* Ni3Cu3Sn2 (Amm2), under biaxial strain of +1.5% in the (001) plane: DFT (PBEsol) computed energy gap 0.0 eV